Task: estimate the r2SCAN meta-GGA result for Ba2CaAu (space group Pmmn) (-1.6% biaxial strain in the (100) plane).
Answer: lattice parameter a 4.316 Å, lattice parameter b 11.14 Å, c lattice constant 7.327 Å, mass density 4.824 g cm⁻³, average distance from each atom to its closest neighbor 3.172 Å and shortest bond length from Ca to its first coordination sphere 2.953 Å